DFT results

We ran r²SCAN on Mg6CdZnO8 (P4/mmm) (600 K) and found that its a-axis lattice thermal conductivity of a single 100 nm grain is 3.9 W/mK, its lattice thermal conductivity κ_L of an individual 100 nm crystallite along the b axis is 3.9 W/mK and its single-grain lattice thermal conductivity κ_l (c axis, 100 nm grain) is 3.6 W/mK.

When RbFeS2 (C2/c) (300 K) is calculated with r²SCAN+rVV10, the median mean free path Λ of thermal energy carriers is 7.2 nm, the thermal-conductivity-weighted median phonon group velocity is 2.1 km s⁻¹ and the median relaxation time τ of the heat carriers is 3.7 ps.